{"formula": "a-Si3N4 with 4.3 NH2/nm² and 4.3 NH/nm²", "case": "MoCl5 adsorbed on a full inhibitor layer of 1,2-ethanedithiol (bound by ethanedithiol + NH2* → C2H5S2* + NH3; 3.4 per nm²), 1.16 nm² cell, gas at 10 Pa", "xc": "transition-state theory on HSE06-D3(BJ)//r2SCAN+rVV10", "remark": "not checked against measurements; one patch of a glass that a learned potential made; the reference layer relaxed to a lower form; the slab has a lower form; with estimated vibrations", "log10 of the equilibrium fractional coverage by the intact molecule, ignoring reactions (400 °C)": -5.1}
{"formula": "OH⁻ + PO(OH)2 fragmentation channel in DEA to gaseous H3PO4", "case": "parent molecule: phosphoric acid", "xc": "B2GP-PLYP-D3(BJ)//ωB97X-D3(BJ)", "remark": "not checked against measurements", "thermochemical threshold energy at 0 K [eV]": 3.34}
{"formula": "wurtzite InN", "sg": "P63mc", "xc": "HSE", "on-site force constant of N (softest direction) [eV/Å²]": 13.9, "on-site force constant of N (intermediate direction) [eV/Å²]": 14.6, "on-site force constant of N (stiffest direction) [eV/Å²]": 14.6}
{"formula": "amorphous HfO2 with 6.7×10¹⁴ OH/cm²", "case": "reaction O-H* + Ru(tmm)(CO)3 → O-Ru(CO)3(tmm·H)* (Ru(tmm)(CO)3 = tricarbonyl(trimethylenemethane)ruthenium) at a full inhibitor layer of bis(dimethylamino)dimethylsilane (bound by SiMe2(NMe2)2 + H* → SiC4H12N* + C2H7N; 1.7 per nm²), less one molecule per cell,, 1.19 nm² cell", "xc": "ωB97M-V//r2SCAN+rVV10", "remark": "not checked against measurements; one patch of a glass that a learned potential made", "transition-state energy (relative to the separated reactants) [eV]": 0.70, "activation barrier (from the adsorbed state) [eV]": 1.67, "shift of the transition-state energy by the inhibitor (inhibited less uninhibited surface, each at its best site) [eV]": 0.15, "reaction energy (from the separated reactants to the adsorbed products) [eV]": -0.56}
{"formula": "NbPS", "sg": "Immm", "case": "r2SCAN structure, axes a < b < c", "xc": "LAK", "ballistic conductance per area (across the (111) plane) [×10¹⁵ S/m²]": 0.370}
{"formula": "sp²-bonded a-BN", "case": "one NH3 molecule, at one cell's bottleneck, in a ring of 6 B and 6 N atoms, centred 1.88 Å from the nearest atom of the undisturbed glass, closest contact H to N 1.82 Å", "xc": "r2SCAN+rVV10", "remark": "the glass is a bond-switching model; for the intact gas, which may also react with the glass; a lower path may be missing", "length of the hop over the barrier [Å]": 4.3, "largest net move of an atom of the glass in the hop over the barrier [Å]": 0.4, "barrier of that single hop from its shallower side (at coarser settings) [eV]": 2.36, "barrier of that single hop from its deeper side (at coarser settings) [eV]": 3.79}
{"formula": "CHCHC adsorbed on the Co (0001) facet", "xc": "optB88-vdW//rev-vdW-DF2", "remark": "the same calculation in rev-vdW-DF2 missed its lab check", "formation energy (against CH4(g) and H2(g)) [eV]": 3.55}
{"formula": "gaseous BHMe2", "case": "name: dimethylborane", "xc": "CCSD(T)//ωB97X-D3(BJ)", "vertical ionization energy [eV]": 11.50, "adiabatic ionization energy [eV]": 10.35}
{"formula": "the reaction SiClF3* → SiF3* + Cl* on Si-terminated MnP-type RhSi(011) (axes b < a < c)", "xc": "harmonic transition-state theory on rev-vdW-DF2", "remark": "this method missed its lab check on barriers", "log10 of the forward rate constant in s⁻¹ (200 °C)": 5.0, "log10 of the forward rate constant in s⁻¹ (300 °C)": 6.3, "log10 of the forward rate constant in s⁻¹ (400 °C)": 7.1, "log10 of the backward rate constant in s⁻¹ (300 °C, per site at unit coverages)": -4.2, "log10 of the reaction probability per collision from the gas (300 °C)": -7.1}
{"formula": "CH3C(O)NCH2 adsorbed on the Rh (111) facet", "xc": "detailed balance with unit sticking on optB88-vdW//rev-vdW-DF2", "remark": "the same calculation in rev-vdW-DF2 missed its lab check on binding energies", "log10 of the desorption rate constant in s⁻¹ (200 °C)": -6.0, "log10 of the desorption rate constant in s⁻¹ (300 °C)": -1.7, "log10 of the desorption rate constant in s⁻¹ (400 °C)": 1.4}
{"formula": "Hf0.5Zr0.5O2 in the polar orthorhombic Pca2_1 structure with La replacing 6.25% and Si replacing 3.12% of the cations, charge-balanced by vacancies on 1.56% of the O sites", "case": "stress-free, one quasi-random Zr15Hf14La2SiO63 cell", "xc": "r2SCAN+rVV10", "remark": "not checked against measurements", "lattice constant a [Å]": 5.273, "lattice constant b [Å]": 5.074, "lattice constant c [Å]": 5.131}
{"formula": "reactant complex of the gas-phase abstraction Ir(MeCp)(chd) + CH3 → Ir(cyclo[C(CH2)CHCHCHCH])(chd) + CH4", "case": "doublet; chd: 1,3-cyclohexadiene", "xc": "PW6B95-D3(BJ)//ωB97X-D3(BJ)", "remark": "not checked against measurements", "enthalpy at 298 K relative to the separated reactants [kJ/mol]": -3.3}
{"formula": "InGaZnO4 in a low-density amorphous state at 5.53 g/cm³", "case": "O atom (bonded to 1 In, 1 Ga and 1 Zn; 2.62 Å from the defect) at an O vacancy holding two H (charge 0; as two H on metals; the missing O was bonded to 2 In and 1 Zn; nearest metals In at 2.0 Å, Zn at 2.1 Å, In at 2.1 Å, Zn at 3.6 Å and Zn at 3.6 Å)", "xc": "r²SCAN", "remark": "such values missed their lab check; a learned potential made the glass", "quadrupole coupling C_Q of ¹⁷O [MHz]": 4.08, "field-gradient asymmetry η": 0.36}
{"formula": "P21/c ZrO2 with 6.25% of the cations replaced by Tb, charge-balanced by O vacancies at 1.56% site concentration", "case": "stress-free, one quasi-random Zr30Tb2O63 cell", "xc": "r2SCAN+rVV10", "mean Bader charge of Tb [e]": 2.20, "mean Bader charge of Zr [e]": 2.68, "mean Bader charge of O [e]": -1.35}
{"formula": "*CH3C(C)C(C)CH3 → *CH3C(C)C(C)CH2 + *H over Ru(10-11)", "xc": "rev-vdW-DF2", "C-H distance in the transition state (breaking bond) [Å]": 1.52, "magnitude of the transition state's imaginary frequency (rigid slab) [cm-1]": 909, "net Bader charge on the adsorbate in the transition state [e]": -1.10, "zero-point correction to the forward barrier [eV]": -0.14}
{"formula": "tetragonal (P42/nmc) Hf0.5Zr0.5O2 with Dy on 12.5% of the cation sites and compensating vacancies on 3.12% of the O sites", "case": "stress-free, one quasi-random Hf14Zr14Dy4O62 cell", "xc": "HSE", "remark": "not checked against measurements; the tetragonal cell is distorted, and is tetragonal only on average; nearer to cubic than to tetragonal; 4f levels left out", "calculated band gap (counting any defect levels) [eV]": 5.64}
{"formula": "solid Ga(C13H35N3Si3)Cl (C13H35N3Si3 has SMILES C[Si](C)(C)[N-]CCN(CC[N-][Si](C)(C)C)[Si](C)(C)C)", "case": "molecular crystal, space group P21/c, 4 formula units per primitive cell, hypothetical packing copied from the Al analogue", "xc": "r2SCAN-D4//rev-vdW-DF2", "remark": "the same calculation in rev-vdW-DF2 missed its lab check on differences between like compounds", "static sublimation energy (no vibrations) [kJ/mol]": 121.0, "sublimation enthalpy at 298 K (estimated as the static energy minus 2RT) [kJ/mol]": 116.0, "D4 dispersion part of the static sublimation energy [kJ/mol]": 81.5}
{"formula": "aluminum oxide", "case": "recoiling O atom, corundum structure, bonded to 4 Al, 190-atom cell at 0 K, kicked along [0.96 -1 0.04 0.74], 29° from pointing at a bonded neighbour, on a line that passes 0.8 Å from the O atom 2.6 Å ahead, one trajectory after a recoil of 46.9 eV", "xc": "HSE06 on r2SCAN geometries", "remark": "not checked against measurements", "energy stored in the relaxed damage [eV]": 11.09}
{"formula": "MeOH adsorbed on hydroxylated wurtzite ZnO(0001), with 5.6 bridging OH per nm²", "case": "coverage 0.92 per nm², intact", "xc": "rev-vdW-DF2//r2SCAN+rVV10", "remark": "not checked against measurements; the slab has an unscreened polarization field; a bond of the surface opens", "adsorption energy (negative if bound) [eV]": -1.19}
{"formula": "carbon", "sg": "Fd-3m", "case": "in shear on (001) along [100], other stresses relaxed", "xc": "r²SCAN", "remark": "past the first instability in r2SCAN", "stiffness of the softest long-wavelength acoustic wave (at 31.5% shear strain) [GPa]": -288.6}
{"formula": "TaI3 on N-terminated ε-TaN(10-11)", "xc": "optB88-vdW//rev-vdW-DF2", "remark": "the same calculation in rev-vdW-DF2 missed its lab check on binding energies; some starts fell apart, so it may be short-lived", "harmonic free energy of adsorption at 10 Pa (200 °C) [eV]": -5.13, "harmonic free energy of adsorption at 10 Pa (300 °C) [eV]": -4.82, "harmonic free energy of adsorption at 10 Pa (400 °C) [eV]": -4.51}
{"formula": "amorphous SiO2 with 4.1 OH per nm²", "case": "reaction O-H* + AlCl3 → O-AlCl2* + HCl, 1.45 nm² cell, gas at 10 Pa", "xc": "transition-state theory on optB88-vdW//r2SCAN+rVV10", "remark": "r2SCAN+rVV10 missed its lab check on sticking probabilities; one patch of a glass that a learned potential made; the adsorbed and transition states count from slightly different forms of the surface; the slab has a lower form", "log10 of the net rate per site in s⁻¹, ignoring competing reactions (150 °C)": 4.0, "log10 of the net rate per site in s⁻¹, ignoring competing reactions (250 °C)": 4.3, "log10 of the net rate per site in s⁻¹, ignoring competing reactions (350 °C)": 4.3, "log10 of the net rate per site in s⁻¹, ignoring competing reactions (450 °C)": 4.2}
{"formula": "LaF3 surface with (0001) orientation", "case": "ligand transfer F* + Si(CH3)4 → CH3* + SiF(CH3)3, which hands CH3 to a top La atom (originally bonded to 9 F), 1.33 nm² cell", "xc": "r2SCAN+rVV10", "remark": "not checked against measurements", "adsorption energy before reaction (negative if bound) [eV]": -0.53}
{"formula": "8-formula-unit SrTiO3 perovskite supercell with 2 La substituted for Sr and 2 Ga for Ti", "case": "one quasi-random cell, stress-free, space group Cm, pseudocubic axes a ≤ b ≤ c", "xc": "GGA-PBEsol", "remark": "not checked against measurements; functionals disagree on whether it's polar; omits the quantum motion that keeps real SrTiO3 non-polar; includes local shifts around the defects", "mean polar displacement of Ti along a [Å]": 0.016, "mean polar displacement of Ti along b [Å]": 0.013, "mean polar displacement of Ti along c [Å]": 0.013}